Computed values

crystal; space group; method; mismatch between the filled Ni d states and palladium's [eV]
Be2Ni3Zr; P6/mmm; r2SCAN meta-GGA; 0.49
B2Ni4U; P42/mnm; r2SCAN meta-GGA; 0.30
beta-Ni3Sb; -; r2SCAN meta-GGA; 0.67
HfNiSi2; P4/nmm; r2SCAN meta-GGA; 0.29
LuNiSi2; Cmcm; r2SCAN meta-GGA; 0.52